orthorhombic Ba2MnAlS5 (space group Cmc21)
functional: r2SCAN+rVV10
density: 3.93 g/cm3

monoclinic MgPdZn6 (space group C2/m)
functional: r2SCAN
remark: elastically unstable
density: 7.12 g/cm3